{"compound": "Zr(NEtMe)4 adsorbed on bare InP(110)", "system": "coverage 0.51 per nm², intact", "method": "r2SCAN+rVV10", "shortest Zr(adsorbate)-P(surface) bond length [Å]": 2.85, "shortest N(adsorbate)-In(surface) bond length [Å]": 2.31, "largest Δr(Zr–N) upon adsorption [Å]": 0.173, "largest Δr(C–N) upon adsorption [Å]": 0.033, "largest Δr(C–H) upon adsorption [Å]": -0.013}